Computed values

Task: estimate the HSE06 result for a Li<sub>i</sub>-Ga<sub>Si</sub> pair in alpha-quartz silicon dioxide (space group P3<sub>2</sub>21) (charge +1, spin 1/2, about C1 symmetry, nucleus: Si with 4 O at 1.59 to 1.70 Å, 1.7 Å from the atom with the most spin) (remark: HSE06, which gave the structure, may spread the hole too far; the isotropic part lacks core polarization).
Answer: ²⁹Si isotropic hyperfine coupling constant 30.8 MHz and ²⁹Si dipolar hyperfine coupling T (A∥ = a<sub>iso</sub> + 2T) 0.68 MHz